First-principles data

an isolated pair of neutral B and As atoms, lowest electronic state found by scalar-relativistic r²SCAN → HOMO energy at 0.1 Å -2.54 eV, HOMO energy at 0.125 Å -2.59 eV, HOMO energy at 0.15 Å -3.08 eV, HOMO energy at 0.2 Å -3.40 eV, HOMO energy at 0.25 Å -3.34 eV, HOMO energy at 0.3 Å -3.29 eV